DFT results

Rb2Au2Sn [Fdd2] by HSE06 hybrid DFT -> computed band gap 0.60 eV
V3Si [Fm-3m] by r2SCAN meta-GGA -> net spin moment 0.00 μ_B/atom
ZrTiCr2Ge2 [P-62m], (10-11) face by r2SCAN meta-GGA -> E_surf 1.87 J m-2
Au2RuO5 [Pmmm] by r2SCAN meta-GGA -> net spin moment 0.00 μ_B/atom
InHf3N5 [P-1] by r2SCAN meta-GGA -> mass per unit volume 10.16 g/cm3, E_compound − E_competing phases 53 meV per atom, cohesive energy of the solid 6.47 eV per atom
Sr5Ru3 [P-3] by r2SCAN meta-GGA -> mass per unit volume 3.47 g/cm3, cohesive energy of the solid 3.38 eV per atom, density of states at the Fermi level 0.83 per eV per atom
Ru2AgP3 [Cmc2_1], ISPIN = 1 by r2SCAN+rVV10 -> volume 14.7 Å3/atom
LuY3Cu4Ge2Si2 [Cmcm] by r2SCAN+rVV10 -> net spin moment 0.00 μ_B/atom
PdTe2O5 [C2/c], (110) surface by r2SCAN+rVV10 -> E_surf 0.47 J m-2
CuGa2Si2 [Cmcm] by r2SCAN meta-GGA -> volume 17.8 Å3/atom
Pd2HfO5 [P-1] by r2SCAN meta-GGA -> formation energy per atom -1.66 eV per atom
CoPt2Te4 [P3m1] by r2SCAN+rVV10 -> largest atom-resolved magnetic moment 2.18 μ_B, abs(P(EF)) 18 %